Formula & Symmetry & Functional & Remark & Energy ħω_pl of the lowest plasma resonance (highest-conductivity or mean polarisation) [eV] \\
\hline
Cu2CaNaO4 & I4/mmm & r2SCAN, for the best-conducting or the mean polarisation & above a zero of ε1 at 1.89 eV that is too damped to count & 2.98 \\
Be12SiB6 & Pmm2 & r2SCAN, for the best-conducting or the mean polarisation & - & 2.13 \\
InPtLi2 & F-43m & r2SCAN, for the best-conducting or the mean polarisation & above a zero of ε1 at 4.18 eV that is too damped to count & 7.04 \\
Sc3S4 & C2/m & r2SCAN, for the best-conducting or the mean polarisation & - & 1.47 \\